Computed values

DFT (PBEsol) run on Nb3CrS6 (space group P6322, hexagonal), neutral Nb vacancy (site 1 of 2), supercell size: 40 atoms finished: density of states within about 0.4 eV of the Fermi level = 0.274 states/eV per atom, spin polarisation near the Fermi level = 31.08 %, net spin moment of the cell = 10.19 μB, largest spin moment on one atom = 2.446 μB
DFT (PBE) run on AlTi2N (space group Cmcm, orthorhombic), neutral Ti vacancy, biaxially strained by -0.5% in the (10-10) plane (ordered-cell indices), supercell of 32 atoms finished: density of states within about 0.4 eV of the Fermi level = 0.432 states/eV per atom
DFT-LDA run on copper iron diselenide (space group P4/nmm, tetragonal), Cu-site Co, 25% Co substitution finished: density of states within about 0.4 eV of the Fermi level = 0.890 states/eV per atom, spin polarisation near the Fermi level = -14.60 %, net spin moment of the cell = 2.715 μB, largest spin moment on one atom = 1.570 μB
DFT-LDA run on face-centered cubic platinum finished: density of states within about 0.4 eV of the Fermi level = 1.563 states/eV per atom
r²SCAN+rVV10 run on IrTiO4 (space group Cmmm, orthorhombic), neutral O vacancy (next to 2 Ir and 1 Ti), supercell size: 24 atoms finished: density of states within about 0.4 eV of the Fermi level = 0.408 states/eV per atom
DFT-LDA run on alpha-tin(II) oxide (space group P4/nmm, tetragonal), neutral O vacancy, supercell size: 32 atoms finished: density of states within about 0.4 eV of the Fermi level = 0.078 states/eV per atom
DFT-LDA run on Sn6CuAu5 (space group P-3m1, trigonal) (remark: doubtful) finished: density of states within about 0.4 eV of the Fermi level = 0.335 states/eV per atom
DFT (PBE) run on ordered W0.5Mo0.5Al5 (space group P312, trigonal), Al-site Sn (site 3 of 5), site fraction 1/30 finished: density of states within about 0.4 eV of the Fermi level = 0.197 states/eV per atom
DFT-LDA run on VMoS2Se2 (space group P-6m2, hexagonal) finished: density of states within about 0.4 eV of the Fermi level = 0.469 states/eV per atom, spin polarisation near the Fermi level = -4.16 %, largest spin moment on one atom = 0.140 μB
PBE+D3(BJ) run on SnHfTeS3 (space group Pm, monoclinic) finished: density of states within about 0.4 eV of the Fermi level = 0.206 states/eV per atom, energy of mixing from HfSnS4 and HfSnTe4 in the P2/m structure = -5.031 meV/atom
DFT (PBEsol) run on ordered Sn0.5Ge0.5Te1.5Se0.5, two-dimensional structure finished: density of states within about 0.4 eV of the Fermi level = 0.580 states/eV per atom
DFT (PBEsol) run on CuLaSrO4 (space group I4mm, tetragonal), neutral O vacancy (next to 1 Cu and 1 La), supercell size: 35 atoms finished: density of states within about 0.4 eV of the Fermi level = 0.262 states/eV per atom
DFT (PBEsol) run on TaSiC2 (space group P3m1, trigonal), C-site P (next to 3 Si and 1 Ta), 25% P substitution (remark: doubtful: the average over energy may be far from the value at the Fermi level itself, and can even change the other way) finished: density of states within about 0.4 eV of the Fermi level = 0.302 states/eV per atom
DFT-LDA run on YP (space group I4/mmm) finished: density of states within about 0.4 eV of the Fermi level = 0.134 states/eV per atom
DFT-LDA run on Ga2AsBi (space group R3m), neutral Ga vacancy (next to 1 As and 3 Bi), 28-atom cell finished: density of states within about 0.4 eV of the Fermi level = 0.222 states/eV per atom
PW91 run on FeTi (space group Pm-3m, cubic), Fe-site Co, 6.25% Co substitution finished: density of states within about 0.4 eV of the Fermi level = 0.458 states/eV per atom
r2SCAN meta-GGA run on WNbSe4 (space group P-6m2, hexagonal), neutral Se vacancy (next to 3 W), supercell size: 24 atoms (remark: doubtful) finished: density of states within about 0.4 eV of the Fermi level = 0.458 states/eV per atom
DFT (PBE) run on B2CTe, two-dimensional structure (remark: doubtful) finished: density of states within about 0.4 eV of the Fermi level = 0.235 states/eV per atom
DFT (PBEsol) run on Ti6SeS5 (space group P-6m2) (remark: doubtful: the average over energy may be far from the value at the Fermi level itself, and can even change the other way) finished: density of states within about 0.4 eV of the Fermi level = 0.566 states/eV per atom
r²SCAN+D3(BJ) run on ZrCl3 (space group P63/mcm), Hf substituting for Zr, 1 in 6 (remark: doubtful) finished: density of states within about 0.4 eV of the Fermi level = 0.219 states/eV per atom
r²SCAN+D3(BJ)-ATM run on Ta3ZrC4 (space group Pm-3m, cubic), C-site B (next to 4 Ta and 2 Zr), site fraction 1/16 (remark: doubtful) finished: density of states within about 0.4 eV of the Fermi level = 0.289 states/eV per atom
r2SCAN meta-GGA run on WMoN2 (space group Pmm2), neutral N vacancy (next to 2 Mo and 4 W), 32-atom cell finished: density of states within about 0.4 eV of the Fermi level = 0.453 states/eV per atom
DFT (PBEsol) run on vanadyl molybdate (space group P4/n, tetragonal), O-site N (1-fold site), 10% N substitution finished: density of states within about 0.4 eV of the Fermi level = 0.130 states/eV per atom, spin polarisation near the Fermi level = 20.15 %, net spin moment of the cell = 0.586 μB, largest spin moment on one atom = 0.467 μB
DFT (PBEsol) run on In3GaN2As2 (space group Pm) finished: density of states within about 0.4 eV of the Fermi level = 0.132 states/eV per atom, energy of mixing from In2NAs and Ga2NAs in the Pmc21 structure = 50.95 meV/atom
DFT (PBEsol) run on ScZrGa2Ge2 (space group Amm2), neutral Sc vacancy, 36-atom cell finished: density of states within about 0.4 eV of the Fermi level = 0.434 states/eV per atom
r²SCAN+rVV10 run on SnGe2Sb2Te6 (space group Cm, monoclinic) finished: density of states within about 0.4 eV of the Fermi level = 0.175 states/eV per atom
DFT (PBE) run on TiWGe2Si2 (space group C2) finished: density of states within about 0.4 eV of the Fermi level = 0.365 states/eV per atom
r2SCAN meta-GGA run on MnP-type NiSi (space group Pnma), Al substituting for Si, 1 in 16 finished: density of states within about 0.4 eV of the Fermi level = 0.253 states/eV per atom
DFT (PBEsol) run on caesium superoxide (space group I4/mmm, tetragonal), neutral Cs vacancy, 24-atom supercell at -2% (001) epitaxial strain finished: density of states within about 0.4 eV of the Fermi level = 1.458 states/eV per atom
r2SCAN meta-GGA run on Si5CGe4 (space group I-4m2, tetragonal), Si-site Ga (site 3 of 3), 20% Ga substitution (remark: doubtful) finished: density of states within about 0.4 eV of the Fermi level = 0.139 states/eV per atom
DFT (PBEsol) run on ordered Hf0.5Ti0.5H2 (space group R-3m, rhombohedral) finished: density of states within about 0.4 eV of the Fermi level = 0.388 states/eV per atom
MS2 run on IrTaSi (space group Pnma, orthorhombic), Ir-site Pt, site fraction 1/8 finished: density of states within about 0.4 eV of the Fermi level = 0.319 states/eV per atom